Relaxed structures from a DFT study of the gas-phase abstraction RhF6 + SiCl3 → RhF5 + SiCl3F

They can include metastable forms and fragments. Learned potentials proposed many of the starting structures.

The products' complex (3 Cl, 6 F, 1 Rh and 1 Si atoms, triplet), relaxed in ωB97X-D3(BJ):
11
pbc="F F F"
Rh -0.235 1.172 0.857
F 1.505 0.987 0.22
F -1.98 1.293 1.453
F 0.185 2.687 1.729
F -0.7 1.981 -0.692
F -0.706 -0.658 -0.208
F 0.169 0.06 2.225
Cl 1.699 -2.315 -0.007
Si 0.227 -1.624 -1.156
Cl 0.855 -0.509 -2.68
Cl -1.018 -3.074 -1.742
